crystal  case  method  remark  result
α-cristobalite SiO2(101) with 4.9 single silanols per nm²  C atom (in C7H9Mn; bonded to H, 2 C and Mn; one of 4 alike) of the adsorbed product of the step O-H* + Mn(EtCp)2 → O-Mn(EtCp)* + EtCpH, coverage 0.61 per nm²  HSE06 ΔSCF on r2SCAN+rVV10 geometries  not checked against measurements; the free molecule's spin state is unsure; the product may have lower forms  core-level C 1s binding-energy shift (relative to C bonded to 4 H in gaseous CH4) -1.41 eV
hydroxylated (-111) surface of monoclinic HfO2 with 2.3 terminal and 2.3 bridging OH groups per nm²  C atom (in C4H11O3Si; bonded to 3 H and C; one of 2 alike) of the adsorbed product of the step O-Si(OEt)3* + H2O → O-Si(OH)(OEt)2* + EtOH (earlier: Si(OEt)4 binds at O-H and loses OEt as EtOH), coverage 0.76 per nm²  PBEsol ΔSCF on r2SCAN+rVV10 geometries  not checked against measurements; the product may have lower forms  core-level C 1s binding-energy shift (relative to C bonded to 3 H and C in gaseous Si(OEt)4) -0.76 eV